Task: estimate the r²SCAN+U result for CoSc2TiO6 in #146.
Answer: average cobalt spin moment with its induced spin polarisation included 3 μ_B

Q: What does r²SCAN+rVV10 give for SrAgCrTe3 in #11?
A: The average chromium spin moment with its induced spin polarisation included is 3 μ_B.